With HISS, we obtain for a 2D sheet of SbAsO₃ [P2₁/c, No. 14] (1-layer) a computed smallest direct gap of 5.856 eV.
Calculations on Si substituting for Sb (3-fold site) in stibnite Sb2S3 [Pnma] (1 in 16) with r2SCAN meta-GGA yield a computed widest gap near the Fermi level of 0.941 eV and a computed gap between filled and empty levels of 0.941 eV. When undoped Sb2S3 (Pnma) is measured, the band gap is 1.68 eV.
Calculations on the (100) surface of FePtNi2 [I-4m2] (3.6 Å film) with r2SCAN+rVV10 yield a surface energy of 2.68 J/m².
With WC, we obtain for the (100) surface of Pt2NiZn [I4/mmm] (7.8 Å film) (remark: doubtful: it includes the strain energy of another functional's geometry) a surface energy of 2.06 J/m².